Simulation summary

InAl₂P₂Sb(010) surface (space group Imm2, #44), 12.4 Å thick by PBEsol+D3(BJ) -> VBM depth below vacuum 4.39 eV
PbGeTeO₆(11-20) surface (space group P312, #149), 10.2 Å thick by DFT (LDA) -> VBM depth below vacuum 7.47 eV
Ba₂MgF₆(10-10) surface (space group P-3m1, #164), 9.9 Å thick by DFT-PBEsol -> VBM depth below vacuum 5.92 eV
ZrSnO4 (space group C2/c), (010) surface, 10.6 Å film by DFT-HSE06 -> VBM depth below vacuum 8.78 eV
clinopyroxene NaFeGe₂O₆(001) surface, 5.3 Å thick by DFT-r2SCAN (remark: not the ground state) -> VBM depth below vacuum 6.72 eV
CuRuBr₆ (space group C2/m, #12), two-dimensional structure, number of layers: 1 by r²SCAN+D3(BJ) -> VBM depth below vacuum 6.46 eV
SrAg₂Te₂(001) surface (space group C2/c, #15), 10.1 Å thick by DFT-r2SCAN -> VBM depth below vacuum 4.95 eV
Ca₂CdSb₂(010) surface (space group Pnma, #62), 4.6 Å thick by DFT-r2SCAN -> VBM depth below vacuum 4.25 eV
KAg₂VO₄(100) surface (space group I-42m, #121), 14.5 Å thick by DFT-PBEsol -> VBM depth below vacuum 5.10 eV
MgMn₂O₈, Re_Mn center in a sheet, 1/6 substitution by PBEsol+U (remark: doubtful) -> VBM depth below vacuum 8.46 eV
Ag₂CdGeSe₃Te(010) surface (space group Cm, #8), 8.4 Å thick by HISS -> VBM depth below vacuum 6.47 eV
SrCuBi (space group P63/mmc), (11-20) surface, 9.2 Å film by HSE12 -> VBM depth below vacuum 4.03 eV
Cs₂PbBr₄(100) surface (space group C2/m, #12), 6.2 Å thick by HISS+SOC -> VBM depth below vacuum 5.88 eV
Sr₂HfS₄(100) surface (space group Pbam, #55), 18.2 Å thick by DFT-HSE06 -> VBM depth below vacuum 5.72 eV
Sc₃Ga₂N₅(010) surface (space group Immm, #71), 8.9 Å thick by DFT (LDA) -> VBM depth below vacuum 4.51 eV
Sn₂STe(010) surface (space group Pmc2₁, #26), 4.6 Å thick by HISS -> VBM depth below vacuum 5.82 eV